Calculated properties

hydrogen-passivated silicon (110) surface outside the reaction site, reaction NH3(g) → NH2* + H* (dissociative adsorption) at two bonded surface atoms (bare Si and bare Si), 1.25 nm² cell by HSE06-D3(BJ)//r2SCAN+rVV10 (remark: not checked against measurements) → adsorption energy prior to reaction, negative for binding -1.59 eV, E$_{rxn}$ (product vs. separated reactants) -2.40 eV
hydroxylated (101) face of α-cristobalite (SiO$_2$) bearing 4.9 Q³ silanols per nm², etch step (*O)3Si(NH2) + HCl(g) → (*O)2SiCl(NH2) + *OH (HCl breaking the Si-O back bond), 1.63 nm² cell by rev-vdW-DF2//r2SCAN+rVV10 (remark: not checked against measurements) → pre-reaction adsorption energy (negative = favorable) -0.35 eV, energy of reaction (infinitely separated reactants to product) 1.08 eV, relative energy of the product at the best site found (separated reactants as zero) 0.10 eV